dissociation of adsorbed cyclo[CH2CHCHCHCHCH] into adsorbed C6H6 and H on the Mo(111) surface by RPBE//rev-vdW-DF2 (remark: not checked against measurements) -> ΔrE for separately adsorbed species -0.50 eV
aqueous cleavage of the Si-O bond of Si(OH)3-OCH3 (a cluster model of deposited SiO2) by HF, microsolvated by 3 extra waters, 1 mol/L etchant, associative route by PBE0-D3(BJ)/SMD//B3LYP-D4 (remark: this method missed its lab check) -> relative Gibbs energy of the post-reaction complex (25 °C, separated reactants as zero) -8.5 kJ/mol
an isolated pair of neutral He and Cs atoms, lowest electronic state found, positive if the Cs end is positive by scalar-relativistic r2SCAN -> dipole moment with the atoms 0.8 Å apart 1.41 D, dipole moment with the atoms 0.9 Å apart 2.23 D, dipole moment with the atoms 1 Å apart 2.71 D, dipole moment with the atoms 1.1 Å apart 2.94 D, dipole moment with the atoms 1.2 Å apart 2.93 D, dipole moment with the atoms 1.3 Å apart 2.70 D
tmm adsorbed on Ru(0001) precovered with 9.8 O per nm², 1.02 nm² cell, tmm: trimethylenemethane by rev-vdW-DF2 -> smallest bond length between C of the adsorbate and Ru of the surface 2.17 Å, internal C-C bond length of the adsorbate 1.45 Å
the reaction Ni(CH2CHCH2)2(g) + Si2H6(g) → NiSi2(s) + 2 CH3CHCH2(g) + 2 H2(g) by ωB97M-V with measured sublimation enthalpies and rev-vdW-DF2's formation energy of the solid (remark: this method missed its lab check) -> ΔHr at 298 K -3.84 eV
NH3(ads) on surface-fluorinated monoclinic-phase ZrO2(-111) with 18.0 F per 100 Å², non-dissociative adsorption, θ = 0.75 nm⁻² by RPA@PBEsol//r2SCAN+rVV10 (remark: not checked against measurements; the surface is metastable, as it has a lower form; a bond of the surface opens) -> E_ads (negative for stable adsorption) -1.31 eV
amorphous In-Ga-Zn oxide (In:Ga:Zn = 4:1:1), O atom (bonded to 3 In and 1 Ga; 3.62 Å from the defect) at interstitial H (charge +1; as a hydroxyl; nearest metals In at 2.5 Å, In at 2.6 Å, In at 2.8 Å, Ga at 3.1 Å and In at 3.1 Å) by HSE06 on r2SCAN geometries (remark: such values missed their lab check; a learned potential made the glass) -> C_Q (e²qQ/h) of ¹⁷O 2.60 MHz
second intermediate (IM2) in Si-N bond cleavage by H3PO4(aq) in silicon nitride modeled as the cluster SiF3-NHSiH3, 3 further explicit waters, etchant at 1 mol/L, associative path; at this point: adduct by B3LYP-D4/C-PCM -> Si–N(leaving group) distance 1.947 Å, new Si–O bond length 1.648 Å, ∠(new ligand–central atom–leaving group) 92 deg